DFT results

According to r²SCAN, an In atom (with a share of the trapped electrons; neighbours O at 2.10, 2.10 and 2.14 Å; nearest metal In at 2.84 Å; 1.42 Å from the defect) at an O vacancy (charge 0; the missing O was bonded to 4 In; nearest metals In at 1.4 Å, In at 2.0 Å, In at 2.4 Å, In at 2.8 Å and Zn at 3.7 Å) in amorphous In-Zn oxide (In:Zn = 2:1) (remark: such values missed their lab check, which had only other elements; a learned potential made the glass) has a ¹¹⁵In NMR quadrupolar coupling parameter C_Q of 204 MHz and a ηQ of 0.40.

At the r²SCAN level, an In atom (bonded to 6 O at 2.05 to 2.28 Å) in a-InZnO (In:Zn = 5:1) (pristine, quenched model 6) (remark: such values missed their lab check, which had only other elements; a learned potential made the glass) shows a ¹¹⁵In NMR quadrupolar coupling parameter C_Q of 186 MHz and a ηQ of 0.73.

According to HSE06 on r²SCAN geometries, an In atom (with a share of the trapped electrons; neighbours O at 2.11, 2.18, 2.21 and 2.37 Å; nearest metal In at 2.88 Å; 5.15 Å from the defect) at interstitial H (charge -1; as a hydroxyl; nearest metals Zn at 2.4 Å, Zn at 2.6 Å, Ga at 2.7 Å, In at 2.7 Å and In at 3.0 Å) in non-crystalline In–Ga–Zn oxide with [In]:[Ga]:[Zn] = 3:2:1 (remark: such values missed their lab check, which had only other elements; a learned potential made the glass; metals trap two of the electrons, and in HSE06 such forms are almost never as stable as charge +1; includes a lasting rearrangement of the glass) has a ¹¹⁵In NMR quadrupolar coupling parameter C_Q of 389 MHz and a ηQ of 0.09.

According to LAK on r²SCAN geometries, an In atom (bonded to 4 O and 1 H; to 5 O without the defect; 1.97 Å from the defect) at an O vacancy holding one H (charge -1; as H on metal; the missing O was bonded to 3 In and 1 Zn; nearest metals In at 2.0 Å, Zn at 2.2 Å, In at 2.3 Å, In at 2.3 Å and Ga at 3.0 Å) in non-crystalline In–Ga–Zn oxide with [In]:[Ga]:[Zn] = 3:1:1 (remark: such values missed their lab check, which had only other elements; a learned potential made the glass; it may ionize in a larger cell; metals trap two of the electrons, and in HSE06 such forms are almost never as stable as charge +1; includes a lasting rearrangement of the glass; the sign means little, as η is near 1) has a ¹¹⁵In NMR quadrupolar coupling parameter C_Q of 182 MHz.

At the HSE06 on r²SCAN geometries level, an In atom (bonded to 6 O at 2.07 to 2.51 Å) in non-crystalline In–Ga–Zn oxide with [In]:[Ga]:[Zn] = 4:1:1 (pristine, quenched model 7) (remark: such values missed their lab check, which had only other elements; a learned potential made the glass; the sign means little, as η is near 1) shows a ¹¹⁵In NMR quadrupolar coupling parameter C_Q of 98 MHz.

According to LAK on r²SCAN geometries, an In atom (neighbours O at 2.11, 2.16, 2.32, 2.33 and 2.38 Å; H at 1.85 Å; nearest metal In at 3.28 Å; 1.85 Å from the defect) at interstitial H (charge -1; as H on metal; nearest metals In at 1.8 Å, In at 2.0 Å, In at 2.1 Å, Ga at 3.2 Å and In at 3.5 Å) in amorphous In-Ga oxide (In:Ga = 2:1) (remark: such values missed their lab check, which had only other elements; a learned potential made the glass; usually not the lowest form at this charge) has a ¹¹⁵In NMR quadrupolar coupling parameter C_Q of -247 MHz and a ηQ of 0.73.